DFT results

Q: What does optB88-vdW//rev-vdW-DF2 give for the reaction Hf(CH3)2(NH3)Cp2* → Hf(CH3)2Cp2* + NH3* on Hf/N-terminated HfN(100) (remark: this method puts whole depositions too far uphill; an adsorbate's ring lies on the surface, and has nearly left its metal; an adsorbed state has a lower form, perhaps behind a barrier)?
A: The reaction energy relative to isolated adsorbed species, without coadsorbate interactions is 0.68 eV.

Q: What does rev-vdW-DF2//r²SCAN+rVV10 give for the etch step (*Ge)2(*GeH)GeH + F2(g) → (*Ge)(*GeH)GeHF + *GeF (F2 breaking the Ge-Ge back bond) on germanium (100) surface in the 2×1 reconstruction with one hydrogen atom at each end of every dimer (1.28 nm² cell) (remark: not checked against measurements)?
A: The E(product) − E(separated reactants) is -5.31 eV.